DFT results

According to HSE06 hybrid DFT, K3TaSeTe3 (space group Cm) (Cm order with 44% unlike pairs) has a mass per unit volume of 4.061 g cm⁻³, a mean nearest-neighbour distance of 2.879 Å, an a of 12.94 Å, a lattice parameter b of 11.09 Å, a lattice parameter c of 8.664 Å and an angle between the a and c axes of the conventional cell of 91.15 deg.